Calculated properties

| Crystal | Space group | Method | Result | observed |
|---|---|---|---|---|
| L12 ScIr3 | Pm-3m | r²SCAN | density 17.16 g/cm³; cohesive energy per atom 7.01 eV atom⁻¹; Fermi-level density of states 1.07 per eV per atom | - |
| orthorhombic LiAlO2 | Pna21 | r²SCAN | density 2.72 g/cm³; energy above the convex hull of competing phases 8 meV atom⁻¹; cohesive energy per atom 5.67 eV atom⁻¹ | density = 2.685 g/cm³ (β, orthorhombic) |